Within RPBE on rescaled r2SCAN geometries, one phosphorus atom captured by a single vacancy in Mo (space group Im-3m) (remark: not checked against measurements) is found to have a log10 of the vacancies per host atom needed to trap half of the P (100 °C) of -87.1, a log10 of the vacancies per host atom needed to trap half of the P (400 °C) of -48.6 and a log10 of the vacancies per host atom needed to trap half of the P (800 °C) of -30.8. P trapped at a vacancy of Ru in RuAl (space group Pm-3m) was studied in r2SCAN (remark: not checked against measurements), where its log10 of the vacancies per host atom needed to trap half of the P (100 °C) equals -66.7, its log10 of the vacancies per host atom needed to trap half of the P (400 °C) equals -37.6 and its log10 of the vacancies per host atom needed to trap half of the P (800 °C) equals -24.1.